Calculated properties

We ran HSE06 on a fluorine substitutional on oxygen (FO) in CaCuO₂ [P4/mmm] (sublattice concentration 1/16) (remark: doubtful: it includes the strain energy of another functional's geometry) and found that its substitution energy is -1.62 eV.

When a zirconium substitutional on tantalum (Zr_Ta) in TiTaV₂Ge₂ [P4mm] (sublattice concentration 1/4) is calculated with LDA, the density of states within about 0.4 eV of the Fermi level is 0.541 states/eV per atom.

We ran HISS on the (100) surface of TaMo₆ [I4/mmm] (t_film = 6.3 Å) (remark: doubtful: the cells may differ in a second way, such as a distortion that only some of them made, so their differences needn't come from the stated change) and found that its work function is 3.80 eV.

When SrPd₂SnAs [Cmme] is calculated with r²SCAN+rVV10, the density of states within about 0.4 eV of the Fermi level is 0.465 states/eV per atom.

When ordered Hf₀.₅Zr₁.₅CrMn₃ [R3m] is calculated with PBEsol, the volume is 14.0 Å³/atom.

We ran LDA on the (110) surface of CaSc₄Pd₅ [P4/mmm] (t_film = 9.4 Å) and found that its work function is 3.11 eV.

We ran PBEsol on the (100) surface of WRhNi₆ [I4/mmm] (t_film = 5.5 Å) and found that its net magnetic moment is 0.15 μB/atom.

When the (010) surface of BaTeI [Immm] (t_film = 13.0 Å) is calculated with HSE06, the calculated band gap is 2.23 eV.